DFT results

- Sc2RuAl3 [P63/mmc, hexagonal]: r²SCAN distance between nearest aluminum atoms 2.61 angstrom, dNN(Ru–Al) 2.61 angstrom, dNN(Sc–Al) 3.03 angstrom